Zn4Se3Br2(001) surface in I-4m2
functional: r2SCAN+rVV10
ionization potential (semilocal DFT): 6.60 eV
electron affinity at the semilocal level: 4.28 eV

LuHfTaN4 in P21
functional: DFT (r2SCAN)
ρ_calc: 11.71 g/cc
energy above the lowest-energy combination of other phases: -24 meV/atom
E_coh per atom: 7.13 eV atom⁻¹

YZr3N4(01-15) surface in R-3m
functional: DFT (r2SCAN)
workfunction: 2.4 eV

CsInB2N2 in P-6m2
functional: r2SCAN+rVV10
G-modulus: 27 GPa
modulus of elasticity in tension: 66 GPa

Zr8C5O4 in C2/m
functional: DFT (r2SCAN)
ρ_calc: 6.35 g/cc
energy above the lowest-energy combination of other phases: 37 meV/atom
E_coh per atom: 7.52 eV atom⁻¹
Fermi-level density of states: 0.19 per eV per atom

InClF2 in C2221, (100) surface
functional: r2SCAN+rVV10
ionization potential (semilocal DFT): 9.67 eV
electron affinity at the semilocal level: 6.42 eV

CeZrC2(10-14) surface in R-3m, slab: large
functional: DFT (r2SCAN)
F adsorption energy (r2SCAN): -1.37 eV

Ti4SiB6 in P-6m2, element: Si
functional: DFT (r2SCAN)
E_surf for the lowest-energy termination of the most easily formed face: 2.64 J m⁻²
work function of the most stable termination of the lowest-energy surface: 5.06 eV
proportion of silicon on the lowest-energy crystal face as viewed from above: 87 %